DFT results

GaN (space group P63mc, hexagonal), wurtzite structure, in tension along [0001], other stresses relaxed
functional: r2SCAN meta-GGA
stored elastic energy at 1% elongation: 1.2 meV per atom
stored elastic energy at 2.5% elongation: 7.9 meV per atom
stored elastic energy at 5% elongation: 31.3 meV per atom
stored elastic energy at 7.5% elongation: 68.3 meV per atom
stored elastic energy at 10% elongation: 116.9 meV per atom
stored elastic energy at 12.5% elongation: 173.4 meV per atom

Ta (space group Im-3m, cubic), in compression along [111], other stresses relaxed
functional: r2SCAN meta-GGA
remark: past the first instability in r2SCAN
E_strain at 22% compressive strain: 1159.4 meV per atom
E_strain at 24% compressive strain: 1577.2 meV per atom
E_strain at 26% compressive strain: 2111.8 meV per atom
E_strain at 28% compressive strain: 2796.2 meV per atom
E_strain at 30% compressive strain: 3661.5 meV per atom

AlN (space group P63mc), ordered alloy with Ge on 1 of 8 Al sites, wurtzite structure, neutral Al7GeN8 cell of symmetry P3m1, in shear on (10-10) along [-12-10], other stresses relaxed
functional: r2SCAN meta-GGA
remark: run without spin, though a magnetic state lies lower at the highest stress
energy increase ΔE relative to the unsheared crystal at 1.4% shear strain: 0.1 meV per atom
energy increase ΔE relative to the unsheared crystal at 2.4% shear strain: 0.7 meV per atom
energy increase ΔE relative to the unsheared crystal at 3.5% shear strain: 2.1 meV per atom
energy increase ΔE relative to the unsheared crystal at 7% shear strain: 11.9 meV per atom
energy increase ΔE relative to the unsheared crystal at 10.5% shear strain: 30.1 meV per atom
energy increase ΔE relative to the unsheared crystal at 14% shear strain: 56.0 meV per atom

CoSi2 (space group Fm-3m), fluorite-type structure, in tension along [111], other stresses relaxed
functional: r2SCAN meta-GGA
remark: the structure may change to another form before the highest stress
stored elastic energy at 9.4% elongation: 62.9 meV per atom
stored elastic energy at 10% elongation: 68.9 meV per atom
stored elastic energy at 12.5% elongation: 95.8 meV per atom
stored elastic energy at 15% elongation: 131.1 meV per atom
stored elastic energy at 17.5% elongation: 174.0 meV per atom
stored elastic energy at 20% elongation: 223.3 meV per atom

TiSi2 (space group Fddd), C54 structure, axes b < a < c, in shear on (011) along [01-1], other stresses relaxed
functional: r2SCAN meta-GGA
remark: past the first instability in r2SCAN
energy increase ΔE relative to the unsheared crystal at 21% shear strain: 234.5 meV per atom
energy increase ΔE relative to the unsheared crystal at 24.5% shear strain: 302.3 meV per atom
energy increase ΔE relative to the unsheared crystal at 28% shear strain: 371.0 meV per atom
energy increase ΔE relative to the unsheared crystal at 31.5% shear strain: 438.8 meV per atom

LiNbO3 (space group R3c, rhombohedral), LiNbO3-type structure, in compression along [2-1-10], other stresses relaxed
functional: r2SCAN meta-GGA
E_strain at 12% compressive strain: 90.0 meV per atom
E_strain at 14% compressive strain: 119.8 meV per atom
E_strain at 16% compressive strain: 150.6 meV per atom

SiO2 (space group P3121, trigonal), α-quartz structure, in biaxial tension in (10-10), equal strains in the plane, free along its normal
functional: r2SCAN meta-GGA
strain energy at 0.8% biaxial strain: 0.5 meV per atom
strain energy at 2% biaxial strain: 3.2 meV per atom
strain energy at 4% biaxial strain: 13.1 meV per atom
strain energy at 4.5% biaxial strain: 16.7 meV per atom
strain energy at 5% biaxial strain: 20.9 meV per atom
strain energy at 6% biaxial strain: 31.1 meV per atom

Si (space group Fd-3m, cubic), in hydrostatic tension
functional: r2SCAN meta-GGA
stored elastic energy at 0.8% mean normal strain: 3.5 meV per atom
stored elastic energy at 2% mean normal strain: 20.7 meV per atom
stored elastic energy at 4% mean normal strain: 77.6 meV per atom
stored elastic energy at 6% mean normal strain: 163.6 meV per atom
stored elastic energy at 8% mean normal strain: 272.7 meV per atom
stored elastic energy at 10% mean normal strain: 399.5 meV per atom

Ag (space group Fm-3m), in shear on (110) along [1-10], other stresses relaxed
functional: r2SCAN meta-GGA
energy increase ΔE relative to the unsheared crystal at 1.4% shear strain: 0.2 meV per atom
energy increase ΔE relative to the unsheared crystal at 3.5% shear strain: 0.9 meV per atom
energy increase ΔE relative to the unsheared crystal at 7% shear strain: 3.7 meV per atom
energy increase ΔE relative to the unsheared crystal at 10.5% shear strain: 8.0 meV per atom
energy increase ΔE relative to the unsheared crystal at 12.2% shear strain: 10.5 meV per atom
energy increase ΔE relative to the unsheared crystal at 14% shear strain: 13.2 meV per atom

Rh (space group Fm-3m, cubic), in tension along [210], other stresses relaxed
functional: r2SCAN meta-GGA
stored elastic energy at 1% elongation: 1.6 meV per atom
stored elastic energy at 2.5% elongation: 9.7 meV per atom
stored elastic energy at 5% elongation: 35.9 meV per atom
stored elastic energy at 7.5% elongation: 73.7 meV per atom
stored elastic energy at 8.8% elongation: 95.2 meV per atom
stored elastic energy at 10% elongation: 117.1 meV per atom

LiTaO3 (space group R3c, rhombohedral), LiNbO3-type structure, in compression along [10-10], other stresses relaxed
functional: r2SCAN meta-GGA
remark: past the first instability in r2SCAN
E_strain at 18% compressive strain: 291.3 meV per atom
E_strain at 20% compressive strain: 366.5 meV per atom
E_strain at 21% compressive strain: 406.4 meV per atom
E_strain at 21.5% compressive strain: 426.3 meV per atom

Al2O3 (space group R-3c, rhombohedral), corundum-type structure, in compression along [10-10], other stresses relaxed
functional: r2SCAN meta-GGA
remark: past the first instability in r2SCAN
E_strain at 20% compressive strain: 671.9 meV per atom
E_strain at 22% compressive strain: 847.1 meV per atom
E_strain at 24% compressive strain: 1051.6 meV per atom
E_strain at 25% compressive strain: 1165.8 meV per atom
E_strain at 25.5% compressive strain: 1224.6 meV per atom

NiSi (space group Pnma, orthorhombic), MnP-type structure, axes b < a < c, in tension along [011], other stresses relaxed
functional: r2SCAN meta-GGA
remark: the structure may change to another form before the highest stress
stored elastic energy at 15% elongation: 91.2 meV per atom
stored elastic energy at 17.5% elongation: 114.5 meV per atom
stored elastic energy at 18.8% elongation: 127.9 meV per atom
stored elastic energy at 19.4% elongation: 135.1 meV per atom

GaAs (space group F-43m, cubic), ordered alloy with C substituting for 1 of 8 Ga atoms, neutral Ga7CAs8 cell of symmetry F-43m, in tension along [111], other stresses relaxed
functional: r2SCAN meta-GGA
remark: the structure may change to another form before the highest stress; run without spin, though a magnetic state lies lower at the highest stress
stored elastic energy at 11.6% elongation: 77.2 meV per atom
stored elastic energy at 11.9% elongation: 80.4 meV per atom
stored elastic energy at 12.5% elongation: 87.0 meV per atom
stored elastic energy at 15% elongation: 116.0 meV per atom
stored elastic energy at 17.5% elongation: 147.9 meV per atom
stored elastic energy at 20% elongation: 180.9 meV per atom

Al (space group Fm-3m, cubic), in tension along [100], other stresses relaxed
functional: r2SCAN meta-GGA
remark: past the first instability in r2SCAN
stored elastic energy at 20% elongation: 146.2 meV per atom
stored elastic energy at 22.5% elongation: 177.5 meV per atom
stored elastic energy at 25% elongation: 210.5 meV per atom
stored elastic energy at 27.5% elongation: 244.7 meV per atom
stored elastic energy at 30% elongation: 279.4 meV per atom
stored elastic energy at 32.5% elongation: 314.2 meV per atom

Pt (space group Fm-3m), in shear on (111) along [11-2], other stresses relaxed
functional: r2SCAN meta-GGA
remark: a lower, probably false magnetic state was set aside; run without spin, though a magnetic state lies lower at the highest stress
energy increase ΔE relative to the unsheared crystal at 1.4% shear strain: 0.4 meV per atom
energy increase ΔE relative to the unsheared crystal at 2.4% shear strain: 1.1 meV per atom
energy increase ΔE relative to the unsheared crystal at 3% shear strain: 1.6 meV per atom
energy increase ΔE relative to the unsheared crystal at 3.5% shear strain: 2.0 meV per atom
energy increase ΔE relative to the unsheared crystal at 4.4% shear strain: 2.9 meV per atom
energy increase ΔE relative to the unsheared crystal at 5.2% shear strain: 3.8 meV per atom